First-principles data

| Compound | Symmetry | System | Method | Remark | Result |
|---|---|---|---|---|---|
| MoNb₂ | I4/mmm | (110) surface | r2SCAN | - | surface energy per unit area 2.53 J/m² |
| Ta(110) on a LaAlO₃(11−20) substrate | - | - | r2SCAN+rVV10 with HSE06 band edges | - | electron injection barrier 1.15 eV |
| orthorhombic Bi₂Al₄O₉(100)/hexagonal WSe₂(0001) interface | - | - | r2SCAN+rVV10 | - | ideal work of separation (W_sep) 0.151 J/m²; shortest nearest-neighbor distance across the interface 3.50 Å; dipole-induced potential shift at the interface 0.0899 eV |
| Cmcm HfGe2(010) on Pmc21 AlGaN2(100) [wurtzite (11-20)] | - | - | r2SCAN+rVV10 | this method failed a lab check: work of separation | ideal work of separation (W_sep) 2.65 J/m² |
| SnMgP₂ | I-42d | - | r2SCAN | - | shear modulus G 29 GPa; elastic modulus 76 GPa |
| P63/mmc MoSe2(0001) on Fm-3m YN(100) | - | - | r2SCAN+rVV10 with HSE06 band edges | - | valence band lineup (MoSe₂ measured from YN) -0.664 eV; conduction band lineup (MoSe₂ measured from YN) -0.327 eV |
| F-43m ZnS(110) on Pnma LaGaO3(001) | - | - | r2SCAN+rVV10 with HSE06 band edges | - | valence band lineup (ZnS measured from LaGaO₃) 1.87 eV; conduction band lineup (ZnS measured from LaGaO₃) -0.234 eV |
| hexagonal Mg(0001)/orthorhombic Cu₃Sn(100) interface | - | - | r2SCAN+rVV10 | - | ideal work of separation (W_sep) 1.67 J/m²; shortest nearest-neighbor distance across the interface 2.55 Å; contact potential difference (CPD) -0.895 eV |
| Ga₃NiHf₂ | R-3m | - | r2SCAN | - | ΔH_f -0.53 eV atom⁻¹ |
| WSe2 on Bi2Te3 | - | - | r2SCAN+rVV10 | - | binding energy per unit area 15.2 meV/Å^2; separation between the two sheets 3.59 Å; interface dipole (ID) -0.0374 eV |
| cubic HoHg(111)/tetragonal NaMgAs(001) interface | - | - | r2SCAN+rVV10 | this method failed a lab check: work of separation | ideal work of separation (W_sep) 0.987 J/m² |
| AlN/Ga₀.₆₂₅Al₀.₃₇₅N heterostructure, coherently strained to (0001)-oriented GaN | - | - | HSE06 + SOC | - | conduction band lineup (Ga0.625Al0.375N measured from AlN) -0.944 eV; calculated band gap of AlN 5.08 eV; calculated band gap of Ga0.625Al0.375N 3.88 eV |
| rhombohedral Sb₂Te₃(0001)/hexagonal K₃As(0001) heterostructure | - | - | r2SCAN+rVV10 with HSE06 band edges | - | valence band lineup (Sb₂Te₃ measured from K₃As) -0.170 eV; conduction band lineup (Sb₂Te₃ measured from K₃As) -0.687 eV |
| 1L-CaFI/1L-WSi₂N₄ | - | - | r2SCAN+rVV10 | - | binding energy per unit area 14.2 meV/Å^2; separation between the two sheets 3.57 Å; interface dipole (ID) 0.0433 eV |
| 1L arsenene contacted by Mg(0001) | - | - | r2SCAN+rVV10 | - | unrelaxed work of separation W_sep 0.433 J/m²; sheet-to-surface distance 2.59 Å; work function Φ of the contact 3.80 eV; sheet-induced vacuum level shift 0.394 eV |
| Ba₃Ti/HfO₂ stack | - | - | r2SCAN with HSE06 band edges | a learned potential made the glass; doubtful | hole injection barrier 4.61 eV |
| I4/mmm In(110) on Cmcm BaPd(010) | - | - | r2SCAN+rVV10 | - | ideal work of separation (W_sep) 1.36 J/m²; shortest nearest-neighbor distance across the interface 2.70 Å; contact potential difference (CPD) 1.91 eV |
| MnW/SiO₂ stack | - | - | r2SCAN with HSE06 band edges | a learned potential made the glass; doubtful | hole injection barrier 5.03 eV |
| hexagonal Zr(10-10)/cubic MgO(100) contact, lattice match 2 | - | - | r2SCAN+rVV10 with HSE06 band edges | this method failed a lab check: a barrier's change between two metals on one substrate | electron injection barrier 1.95 eV; hole injection barrier 4.75 eV |
| Pm-3m ZrIr3(110) on F-43m BP(110) | - | - | r2SCAN+rVV10 | this method failed a lab check: work of separation | ideal work of separation (W_sep) 4.09 J/m² |
| orthorhombic Y₃Ge₅(010)/trigonal Ge₂As₂Te₅(0001) interface | - | - | r2SCAN+rVV10 | - | shortest nearest-neighbor distance across the interface 2.72 Å; dipole-induced potential shift at the interface -0.557 eV |
| Pmc21 ScAlN2(010) [wurtzite (10-10)] on I4/mmm Ca4Sb2O(001) | - | - | r2SCAN+rVV10 | - | ideal work of separation (W_sep) 1.08 J/m²; shortest nearest-neighbor distance across the interface 2.52 Å; dipole-induced potential shift at the interface -1.53 eV |
| Re(0001) on a CaF₂(111) substrate | - | - | r2SCAN+rVV10 | - | separation between the metal and substrate slabs 2.46 Å |
| Fm-3m RbCl(100) on Fd-3m Si(100), fit 4 | - | - | r2SCAN+rVV10 with HSE06 band edges | - | valence band lineup (RbCl measured from Si) -4.07 eV; conduction band lineup (RbCl measured from Si) 1.10 eV |